Calculated properties

Formula & System & Functional & Remark & Post-adsorption work function φ [eV] \\
\hline
bare RuAl(110) surface & adsorbed atomic O, coverage 1.00 × 10¹⁴ cm⁻² & r2SCAN on r2SCAN+rVV10 geometries & - & 4.88 \\
O-precovered Ru(0001) (0.25 ML, hcp sites, 2×2) & intact adsorbed HfCp2Cl2, coverage 0.99 × 10¹⁴ cm⁻² & r2SCAN on r2SCAN+rVV10 geometries & - & 3.83 \\
bare TiN(100) surface & reacted F2 (split into 2 × F (on Ti)), coverage 0.86 × 10¹⁴ cm⁻² & r2SCAN on r2SCAN+rVV10 geometries & other products may be lower & 3.76 \\
bare Mo(110) surface & reacted SiH4 (split into SiH (on Mo) and 3 × H (on Mo)), coverage 0.89 × 10¹⁴ cm⁻² & r2SCAN on r2SCAN+rVV10 geometries & other products may be lower & 4.55 \\
bare Cu(111) surface & intact adsorbed SiH2I2, coverage 1.14 × 10¹⁴ cm⁻² & r2SCAN on r2SCAN+rVV10 geometries & partly dissociated, with a bond stretched by over 18%; at best metastable, as a reacted form is lower & 4.48 \\
bare Ir(111) surface & intact adsorbed MoF6, coverage 0.98 × 10¹⁴ cm⁻² & r2SCAN on r2SCAN+rVV10 geometries & partly dissociated, with a bond stretched by over 18% & 6.60 \\
bare, unpassivated (001) surface of the C54 polymorph of TiSi$_2$ & intact adsorbed N2H4, coverage 0.64 × 10¹⁴ cm⁻² & r2SCAN on r2SCAN+rVV10 geometries & the thin slab distorts; the surface is metastable, as it has a lower form & 3.59 \\
bare Rh(111) & reacted XeF2 (split into Xe (on Rh) and 2 × F (on Rh)), coverage 1.01 per nm² & r2SCAN on r2SCAN+rVV10 geometries & other products may be lower & 5.01 \\
bare W(110) surface & reacted acetic acid (split into C2H4O (on W) and O (on W)), coverage 0.88 × 10¹⁴ cm⁻² & r2SCAN on r2SCAN+rVV10 geometries & other products may be lower & 4.28 \\
clean NiSi(010) surface (indexed in Pnma with b as the shortest axis) & intact adsorbed RuO4, coverage 0.89 × 10¹⁴ cm⁻² & r2SCAN on r2SCAN+rVV10 geometries & the thin slab distorts; the surface is metastable, as it has a lower form; partly dissociated, with a bond stretched by over 18%; at best metastable, as a reacted form is lower & 5.61 \\
bare CoSi2(111), ending in a Si-Co-Si trilayer & reacted HfCl4 (split into Cl3Hf (on Co and Si) and Cl (on Co and Si)), coverage 0.91 per nm² & r2SCAN on r2SCAN+rVV10 geometries & other products may be lower & 5.29 \\
bare Pt(111) surface & adsorbed product of the step MoO2Cl2 → MoO2Cl* + Cl*, coverage 0.94 × 10¹⁴ cm⁻² & r2SCAN on r2SCAN+rVV10 geometries & the program warned about the relaxation's electronic state; the product may have lower forms & 5.87 \\
bare NiAl(110) & intact adsorbed TiI4, coverage 1.08 per nm² & r2SCAN on r2SCAN+rVV10 geometries & at best metastable, as a reacted form is lower & 4.50 \\